DFT results

the (11$\bar{2}$0) ordered Cd$_{0.25}$Zn$_{0.75}$O surface (space group P3m1, trigonal) (8.2 Å thin film) was studied in HSEsol, where its electron affinity equals 4.60 eV.